DFT results

tetragonal intermetallic LaHfIr [P4/nmm, No. 129] was studied in r2SCAN meta-GGA, where its density of states at the Fermi level with spin-orbit coupling equals 1.10 per eV per atom and its atomization energy per atom with SOC equals 6.20 eV per atom.

orthorhombic lanthanum palladium platinum germanide (La₃Pd₂Pt₂Ge₄) [Immm, No. 71] was studied in r2SCAN meta-GGA, where its density of states at the Fermi level with spin-orbit coupling equals 0.62 per eV per atom.